Computed values

ZrI₄* → ZrI₃* + I* on the Al-terminated D0₂₃ ZrAl₃(110) surface | harmonic transition-state theory on RPBE//rev-vdW-DF2 | log10(kf/s⁻¹) at 200 °C: 8.3 | log10(kf/s⁻¹) at 300 °C: 9.1 | log10(kf/s⁻¹) at 400 °C: 9.7 | log10(k_rev/s⁻¹) at 300 °C, per site at unit coverages: 7.2 | log10 of the fraction of gas-phase collisions with the surface that lead to reaction at 300 °C: 0.0
reaction MoHCp(CO)3* → MoHCp(CO)2* + CO* on Mo(110) precovered with 9.1 CO per nm², surface cell area 1.75 nm² | harmonic transition-state theory on r2SCAN+rVV10//rev-vdW-DF2 (remark: the same calculation in rev-vdW-DF2 missed its lab check on clean surfaces' barriers; the saddle has no imaginary mode on a rigid slab; may be too fast, as any rise to the separated fragments isn't counted) | log10(kf/s⁻¹) at 200 °C: 12.3 | log10(kf/s⁻¹) at 300 °C: 12.4 | log10(kf/s⁻¹) at 400 °C: 12.5
reaction Ru(C6H6)(tmm)* → Ru(CH2C(CH)CH2)(C6H6)* + H* on Ru(0001) precovered with 3.1 tmm per nm², 1.59 nm² cell, tmm: trimethylenemethane | harmonic transition-state theory on rev-vdW-DF2 (remark: this method missed its lab check on clean surfaces' barriers; may be too fast, as any rise to the separated fragments isn't counted) | log10(kf/s⁻¹) at 200 °C: -8.9 | log10(kf/s⁻¹) at 300 °C: -5.2 | log10(kf/s⁻¹) at 400 °C: -2.6 | log10 of the probability of reaction per impinging gas molecule at 300 °C, provided the layer does not block it: -17.8
reaction Rh(cyclo[CH2CHCHCHCHCH])(EtCp)* → Rh(EtCp)* + cyclo[CH2CHCHCHCHCH]* on Rh(111) | harmonic transition-state theory on optB88-vdW//rev-vdW-DF2 (remark: the same calculation in rev-vdW-DF2 missed its lab check on barriers; an adsorbate's ring lies on the surface, and has nearly left its metal; an earlier saddle may be higher) | log10(kf/s⁻¹) at 200 °C: 6.5 | log10(kf/s⁻¹) at 300 °C: 7.6 | log10(kf/s⁻¹) at 400 °C: 8.4
reaction Ir(EtCp)(cod)* + O* → Ir(EtCp)* + cyclo[CH(O)CH2CH2CHCHCH2CH2CH]* on Ir(100), cod: 1,5-cyclooctadiene | harmonic transition-state theory on optB88-vdW//rev-vdW-DF2 (remark: the same calculation in rev-vdW-DF2 missed its lab check on barriers; the path may rise further; only an estimate, as no saddle converged) | log10 of the forward rate coefficient in s⁻¹ per surface site at 200 °C, for unit coverages of the reactants: 5.5 | log10 of the forward rate coefficient in s⁻¹ per surface site at 300 °C, for unit coverages of the reactants: 6.6 | log10 of the forward rate coefficient in s⁻¹ per surface site at 400 °C, for unit coverages of the reactants: 7.4 | log10(k_rev/s⁻¹) at 300 °C, per site at unit coverages: -17.3
elementary step Hf(HF)(NH)F* → Hf(NH)F* + HF* on HfN(100) with mixed Hf/N termination | harmonic transition-state theory on optB88-vdW//rev-vdW-DF2 (remark: the same calculation in rev-vdW-DF2 missed its lab check on barriers; freeing the products takes more than this barrier; a reactant or product has no intact minimum) | log10(kf/s⁻¹) at 200 °C: 9.7 | log10(kf/s⁻¹) at 300 °C: 10.3 | log10(kf/s⁻¹) at 400 °C: 10.7
the reaction Al(CH3)2Cl* → Al(CH3)Cl* + CH3* on Al/Ni-terminated NiAl(110) precovered with 2.4 acac per nm², 1.64 nm² cell, acac: acetylacetonate | harmonic transition-state theory on rev-vdW-DF2 (remark: this method missed its lab check on clean surfaces' barriers; the saddle has no imaginary mode on a rigid slab; may be too fast, as any rise to the separated fragments isn't counted) | log10(kf/s⁻¹) at 200 °C: 6.9 | log10(kf/s⁻¹) at 300 °C: 7.9 | log10(kf/s⁻¹) at 400 °C: 8.6 | log10 of the probability of reaction per impinging gas molecule at 300 °C, provided the layer does not block it: -1.6
reaction Ni(tmeda)(C2H4)Cl* → Ni(tmeda)Cl* + C2H4* on Al-terminated Ni2Al3(10-11), tmeda: tetramethylethylenediamine | harmonic transition-state theory on rev-vdW-DF2 (remark: this method missed its lab check on barriers; the saddle has no imaginary mode on a rigid slab) | log10(kf/s⁻¹) at 200 °C: 12.5 | log10(kf/s⁻¹) at 300 °C: 12.5 | log10(kf/s⁻¹) at 400 °C: 12.5 | log10(k_rev/s⁻¹) at 300 °C, per site at unit coverages: -4.4
the reaction WCl6* → WCl5* + Cl* on Si-terminated tetragonal WSi2(112) precovered with 4.8 I per nm², 1.24 nm² cell | harmonic transition-state theory on r2SCAN+rVV10//rev-vdW-DF2 (remark: the same calculation in rev-vdW-DF2 missed its lab check on clean surfaces' barriers; the layer rearranges into a higher form than its reference, and a lower one may exist; the saddle has no imaginary mode on a rigid slab; may be too fast, as any rise to the separated fragments isn't counted) | log10(kf/s⁻¹) at 200 °C: 10.2 | log10(kf/s⁻¹) at 300 °C: 10.6 | log10(kf/s⁻¹) at 400 °C: 10.9
reaction TiCpCl3* + H* → TiCl3* + CpH* on Si-terminated C54-TiSi2(111) precovered with 13.9 H per nm², surface cell area 1.36 nm² | harmonic transition-state theory on rev-vdW-DF2 (remark: this method missed its lab check on clean surfaces' barriers; the surface itself rearranges; the barrier may be too high, as the path starts above the reactants' lowest state; the layer rearranges into a higher form than its reference, and a lower one may exist; may include a further rebuilding of the surface; only an estimate, as no saddle converged; may be too fast, as any rise to the separated fragments isn't counted; further bonds break past the saddle) | log10 of the forward rate coefficient in s⁻¹ per surface site at 200 °C, for unit coverages of the reactants: -27.3 | log10 of the forward rate coefficient in s⁻¹ per surface site at 300 °C, for unit coverages of the reactants: -20.3 | log10 of the forward rate coefficient in s⁻¹ per surface site at 400 °C, for unit coverages of the reactants: -15.4
the reaction RuH2(PF3)4* + H* → RuH(PF3)4* + H2* on Al-terminated RuAl(100) precovered with 13.6 H per nm², 1.61 nm² cell | harmonic transition-state theory on rev-vdW-DF2 (remark: this method missed its lab check on clean surfaces' barriers; an adsorbed state may be short-lived; it may split as it lands; may be too fast, as any rise to the separated fragments isn't counted) | log10 of the forward rate coefficient in s⁻¹ per surface site at 200 °C, for unit coverages of the reactants: 10.6 | log10 of the forward rate coefficient in s⁻¹ per surface site at 300 °C, for unit coverages of the reactants: 11.0 | log10 of the forward rate coefficient in s⁻¹ per surface site at 400 °C, for unit coverages of the reactants: 11.3
reaction Al(N(CH3)2)2Cl* → Al(N(CH3)2)Cl* + N(CH3)2* on Al/Cu-terminated θ-CuAl2(101) | harmonic transition-state theory on r2SCAN+rVV10//rev-vdW-DF2 (remark: the same calculation in rev-vdW-DF2 missed its lab check on barriers) | log10(kf/s⁻¹) at 200 °C: 7.5 | log10(kf/s⁻¹) at 300 °C: 8.6 | log10(kf/s⁻¹) at 400 °C: 9.4 | log10(k_rev/s⁻¹) at 300 °C, per site at unit coverages: 8.2 | log10 of the fraction of gas-phase collisions with the surface that lead to reaction at 300 °C: 0.0